Computed values

Q: What does r²SCAN, under hydrostatic pressure give for double perovskite LiBa2ReO6 [Fm-3m]?
A: The B (hydrostatic compression) is 94 GPa.

Q: What does r²SCAN, under hydrostatic pressure give for TiCr3B8 [R3m]?
A: The B (hydrostatic compression) is 242 GPa.

Task: estimate the r²SCAN, under hydrostatic pressure result for Mg3Rh2H12 [R3].
Answer: B (hydrostatic compression) 45 GPa

Q: What does r²SCAN, under hydrostatic pressure give for Ni5Pt7 [P4/mmm]?
A: The B (hydrostatic compression) is 236 GPa.

Q: What does r²SCAN+rVV10, under hydrostatic pressure give for galena (lead sulphide) [Fm-3m]?
A: The B (hydrostatic compression) is 61 GPa.

Task: estimate the r²SCAN, under hydrostatic pressure result for antiperovskite Rb3AuO [Pm-3m].
Answer: B (hydrostatic compression) 18 GPa